formula & space group & system & method & remark & result \\
\hline
Al₂MnV & P4/mmm, #123 & -3% biaxial strain in the (001) plane & DFT-r2SCAN & - & DOS near EF (about ±0.2 eV) 0.485 states/eV per atom; average band velocity magnitude at EF 4.136 10⁵ m/s; DOS spin polarization near EF -28.93 %; highest spin moment of any atom 3.044 Bohr magnetons \\
FeMn₂Ba₃O₉ & P3m1, #156 & - & DFT-r2SCAN & - & unit-cell edge length a 5.564 Å; unit-cell edge length c 6.835 Å; density ρ 6.540 g/cm^3; average nearest-neighbor distance ⟨dNN⟩ 2.055 Å; shortest Fe nearest-neighbour distance 1.903 Å; longest center-to-vertex distance in the Fe coordination polyhedron 2.116 Å \\
ordered Ba₀.₅Ca₀.₅Al₂Se₂Te₂ & C222, #21 & +0.75% uniaxial strain along [010] & HSEsol & - & calculated energy band gap 2.81 eV \\
Mg₂Hg₄SeTe₅ & Cm, #8 & - & DFT-r2SCAN & - & ΔHf -0.50 eV per atom \\
Pt₄YCa₃ & I4/mmm, #139 & +0.75% uniaxial strain along [001] & DFT-HSE06 & - & DOS near EF (about ±0.2 eV) 0.268 states/eV per atom; strain energy per atom 0.268 meV per atom; uniaxial stress σ (positive in tension) 0.579 GPa \\
Al₄PtNi₇ & Pm, #6 & - & DFT-PBEsol & - & DOS near EF (about ±0.4 eV) 0.594 states/eV per atom \\
CoTlCl₃ & P6₃/mmc, #194 & spins up-up-down-down & DFT-HSE06 & - & highest spin moment of any atom 2.623 Bohr magnetons \\
C₁₈H₁₆S₂ & P2₁/c, #14 & at 1.5 GPa & rVV10 & doubtful: two programs disagree under rVV10 & reciprocal of the direction-averaged inverse hole effective mass 3.292 mₑ \\
ordered Ba₀.₂₅Ca₀.₇₅O & Cmmm, #65 & at 6 GPa & DFT-HSE06 & - & cell volume per atom 14.9 Å³/atom \\
C₄H₆S & C2/c, #15 & - & r2SCAN+D3(BJ) & - & calculated lowest direct bandgap 2.137 eV \\
PtSeO₄ & Cmcm, #63 & at 7.5 GPa & TASK & - & calculated energy band gap 0.82 eV \\
TiZr₂NbN₂ & Amm2, #38 & - & PET-OMat-S (machine-learned potential) & - & ΔHf -1.20 eV per atom \\
Cu₄Y₂As₅ & I4/mmm, #139 & - & HISS & - & calculated energy band gap 0.00 eV \\
GaAs₅Se₆Te₃ & P3m1, #156 & +3% biaxial strain in the (0001) plane & rev-vdW-DF2 & - & strain energy per atom 11.70 meV per atom; average in-plane stress (σxx + σyy)/2 (tensile > 0) 2.491 GPa \\
Ti₂Te₃ & R3̄, #148 & - & DFT-HSE06 & - & calculated energy band gap 0.00 eV \\
PtSrGe₃ & I4mm, #107 & -4.5% biaxial strain in the (001) plane & DFT-r2SCAN & - & cell volume per atom 19.6 Å³/atom \\